Computed values

1. Br2PdTe [P-1]: HSE06+D3 computed smallest direct gap 1.75 eV, density 6.23 g/cc, E_compound − E_competing phases 5 meV/atom
2. IrMo5V6(100) surface [Immm]: DFT (r2SCAN) surface energy 3.01 J/m^2
3. B2 ScZn [Pm-3m]: DFT-PBEsol net spin moment 0.00 Bohr magnetons per atom
4. FMoO4Sm [P21/c]: hybrid DFT (HSE06) (remark: 4f levels left out) computed smallest direct gap 5.60 eV, computed band gap in the presence of spin-orbit coupling 5.48 eV
5. Cr2NiS4 [C2/m]: DFT (r2SCAN) bulk modulus B0 81 GPa
6. Br8CuMn3 [C2/m]: r²SCAN+U+rVV10 density 4.59 g/cc, E_compound − E_competing phases 23 meV/atom
7. CuGeNO(011) surface [Pmc21]: r²SCAN+rVV10 (remark: may be polar) surface energy 1.16 J/m^2
8. ordered In1.5Ga0.5O3 [Ia-3]: DFT (r2SCAN) volume per atom 12.3 A^3/atom
9. K2PdBi2 [Cmcm]: a photodiode's simulation (drift-diffusion, with HSE06's gap and carriers and r²SCAN+rVV10's spectrum) photodiode 3 dB bandwidth 4.68 GHz, bandwidth-efficiency product (BEP) 4.68 GHz, photodiode saturation current density 321.7 A/cm², quantum efficiency η at λ = 850 nm 100 %
10. Se4Sn3 [Pbam], temperature: 300: r²SCAN+rVV10 (remark: without scattering by electrons) isotope-pure κph at T = 300 K, averaged over directions (BTE, r2SCAN) 1.11 W m⁻¹ K⁻¹, lattice thermal conductivity along the a axis at 300 K from the Boltzmann transport equation with r2SCAN 0.78 W m⁻¹ K⁻¹, lattice thermal conductivity along the b axis at 300 K (BTE, r2SCAN) 0.72 W m⁻¹ K⁻¹
11. CdGa4As4S [R3m], temperature: 300: Boltzmann equation in r²SCAN directionally averaged lattice contribution to the thermal conductivity at 300 K (DFT, r2SCAN) 16.03 W m⁻¹ K⁻¹, smallest eigenvalue of the κL tensor at 300 K (r2SCAN-BTE) 9.42 W m⁻¹ K⁻¹, ratio of κL in the most conductive direction to that in the least conductive at 300 K (Boltzmann transport, r²SCAN) 2.05, average relative linewidth ⟨Γ/ω⟩ at 300 K from the r2SCAN phonon Boltzmann equation 0.70 %, relative coherence contribution to the lattice thermal conductivity at 300 K (BTE, r2SCAN) 0.69 %
12. CsLaTe3Zn [Cmcm]: G0W0 with spin-orbit coupling computed energy band gap 2.55 eV; vs lab value: band gap = 2.12 eV (orthorhombic, approximate)